DFT results

A loss peak (mostly the O-H stretch of hydrogen-bonded OH bonded to Si) in the infrared difference spectrum (after less before, reacting groups only, field normal to the surface, 20 cm-1 line width) of the step Hf-O-H* + Ti(OMe)4 → Hf-O-Ti(OMe)3* + MeOH (earlier: HfCl4 binds at O-H and loses Cl as HCl, then H2O replaces the grafted group's Cl with OH, releasing HCl (three times)) on hydroxylated α-cristobalite SiO2(101) (single silanols, 4.9 OH/nm²) (simulation cell of 1.6 nm²) was studied in r2SCAN+rVV10 (remark: such values missed their lab check in r2SCAN+rVV10; the product may have lower forms), where its vibrational frequency in the harmonic approximation equals 3357 1/cm. The band of the antisymmetric C-H stretch of CH3 bonded to N (the 2nd highest in wavenumber of 3 such; 2 modes per cell) at the reacting site after the step Hf(NMe2)4 → Hf(NMe2)3* + NMe2* on (2×2)-O/Ru(0001), 0.25 ML in hcp hollow sites (simulation cell of 1.0 nm²) was studied in DFT-PBEsol (remark: such values missed their lab check in r2SCAN+rVV10; the product may have lower forms), where its intensity-weighted mean harmonic frequency equals 2925 1/cm.